First-principles data

Experiment gives SrTiO3 (Pm-3m) an electronic permittivity of 5.2 (perovskite).
Task: estimate the r2SCAN result for cubic SrTiO3 [Pm-3m].
Answer: r2SCAN-calculated ε<sub>inf</sub> 5.59

Task: estimate the r2SCAN result for monoclinic Sr<sub>2</sub>(O<sub>2</sub>)F<sub>2</sub> [C2/m, #12].
Answer: r2SCAN-calculated ε<sub>inf</sub> 2.54